Computed values

Mg at the coincidence interface of Cu(111) with O-terminated α-quartz SiO2(0001), most stable site, one solute atom per 0.66 nm², matched at 4:1 surface cells, rotated by 0°, SiO2 strained by 2.8% and 2.8% by r2SCAN (remark: an idealized interface, with no sites tried inside the SiO2) -> smallest Mg-O spacing around the Mg solute 1.88 Å, atoms-in-molecules (AIM) charge of the Mg solute atom 1.74 e, Voronoi atomic volume of segregated Mg 12.4 Å3